DFT results

Formula & Space group & System & Method & Remark & Result \\
\hline
Bi2BaF12 & No. 2 & neutral fluorine vacancy defect (VF) (site 5 of 6), 30-atom supercell, elemental reference states & r2SCAN+rVV10 & doubtful: a label or description may not fit the structure that was computed & formation energy E_f 2.47 eV \\
LiTaF6 & R-3 & - & AM05 & - & calculated widest band gap in the vicinity of the Fermi level 6.328 eV; calculated ε(lowest unoccupied) − ε(highest occupied) 6.328 eV \\
Mo2Nb2O11 & No. 166 & free-standing 2D crystal, 1-layer & optB86b-vdW & - & CBM depth below vacuum 6.49 eV \\
ZnMg2O3(010) & No. 65 & 6.4 Å thick layer & MACE-MPA-0 (machine-learned potential) & - & surface energy per unit area 0.72 J/m2 \\
Rb2NbBr4I2 & I4/mmm & neutral Rb vacancy, 36-atom cell, from the pure elements & HSE06 hybrid DFT & doubtful: it includes the strain energy of another functional's geometry & formation energy E_f 2.45 eV \\
AuY5Se4(100) & No. 87 & 4.5 Å thick layer & DFT (PBEsol) & - & surface energy per unit area 1.00 J/m2 \\
VZr3Te8 & No. 166 & - & rVV10 & - & DOS near E_F (about ±0.4 eV) 0.506 states/eV per atom; spin polarization near the Fermi level 42.12 %; shear modulus (VRH average) 10.47 GPa; Hill Young's modulus E_H 27.92 GPa; C11 61.46 GPa; C12 17.96 GPa \\
CaLa2Cu4Si4 & Immm & neutral Si vacancy (3-fold site), 33-atom cell, from the pure elements & r2SCAN meta-GGA & - & formation energy E_f 2.30 eV \\